Computed values

According to r2SCAN+D3(BJ), a two-dimensional crystal of In2S3 (indium(III) sulfide) (Pbam) (2 layers) has a m_h* (harmonic average over directions) of 0.582 m_0.
According to HSE06 hybrid DFT, RbAgH2Br4 (I222) (remark: doubtful) has a m_h* (harmonic average over directions) of 1.757 m_0.